- tetragonal zirconium oxide, (100) surface plane, 3.6 Å thin film: vdW-DF-cx conduction band minimum below the vacuum level 2.76 eV; vs measured: ZrO2 (phase not stated): electron affinity = 2.4 eV
- V (vanadium metal) (Im3̄m), (110) surface plane, 12.7 Å thin film: PET-MAD-S 1.6 (machine-learned potential) surface energy per unit area 2.63 J/m²; vs measured: V (bcc, Im-3m): mean surface energy = 2.5 J/m²
- Hf₂ZrTiS₈, 2D form: DFT (r2SCAN) ⟨d_NN⟩ 2.489 Å, geometric thickness (center to center of the outermost atoms) 2.900 Å, cell parameter a 6.238 Å, unit-cell parameter b 7.209 Å, mean Hf–neighbor distance (6 nearest neighbors) 2.535 Å, mean Zr–neighbor distance (6 nearest neighbors) 2.558 Å
- Ga3Al2As2Sb3 (Cm): DFT (r2SCAN) cell parameter a 7.304 Å, unit-cell parameter b 4.217 Å, cell parameter along the c axis 17.41 Å